Calculated properties

PBE+U run on Zn2STe (space group R3m), -1.5% axial strain along [0001] at fixed cross-section finished: hole mass (harmonic mean over directions) = 0.245 m_e, energy relative to the unstrained cell = 1.899 meV/atom, uniaxial stress, positive in tension = -1.613 GPa